At the HSE06 level, Ti substituting for Nb (site 1 of 2) in Nb3Ni5Sb5 [P1] (1 in 6) shows a calculated widest band gap in the vicinity of the Fermi level of 0.615 eV and a calculated ε(lowest unoccupied) − ε(highest occupied) of 0.000 eV.
Experimentally, undoped Ga2S3 (Cc) has a band gap of 2.8 eV. At the HSE06 level, a Br dopant on a S site (site 3 of 3) in hexagonal Ga$_2$S$_3$ [P6$_1$] (site fraction 1/18) shows a calculated widest band gap in the vicinity of the Fermi level of 1.889 eV and a calculated ε(lowest unoccupied) − ε(highest occupied) of 0.000 eV.
When undoped Cu2ZnGeS4 (stannite, I-42m) is measured, the band gap is 2.25 eV (300 K, direct). According to r2SCAN, B substituting for Cu in stannite copper zinc germanium sulfide (1 in 8) has a calculated widest band gap in the vicinity of the Fermi level of 0.413 eV and a calculated ε(lowest unoccupied) − ε(highest occupied) of 0.000 eV.
At the TPSSh level, YAgSnTe$_3$ [P2$_1$/m] shows a calculated widest band gap in the vicinity of the Fermi level of 1.367 eV and a calculated ε(lowest unoccupied) − ε(highest occupied) of 1.367 eV.